Computed values

GGA-PBEsol predicts that the (100) WTaN surface (P4/nmm) (d$_{slab}$ = 6.1 Å) has a WF of 4.0 eV.
r²SCAN gives the (100) PtPdGe surface (P4/nmm) (d$_{slab}$ = 7.7 Å) a WF of 4.8 eV.
r²SCAN gives the (10-10) surface of Mg2Ga (R32) (6.2 Å film) a WF of 3.6 eV.
r2SCAN+D3(BJ)-ATM predicts that the (11$\bar{2}$0) Al$_2$Pt$_4$YMg surface (R$\bar{3}$m) (d$_{slab}$ = 6.4 Å) has a WF of 4.2 eV.